Au2Cu (P-3m1), -0.75% biaxial strain in the (0001) plane
functional: DFT (PBE)
DOS within ~0.2 eV of E_F: 0.291 states/eV per atom
⟨v_F⟩: 11.42 10⁵ m/s
strain energy: 1.321 meV per atom

barium titanium tin oxide (Ba2TiSnO6) (P4/mmm)
functional: LAK
theoretical bandgap energy: 2.32 eV

lithium tungsten oxide (Li2W2O7) (P-1)
functional: r2SCAN meta-GGA
remark: doubtful
harmonic mean of the directional hole effective masses: 5.315 m0

CoSi (Fm-3m)
functional: DFT (PBE)
cell volume per atom: 12.7 A^3/atom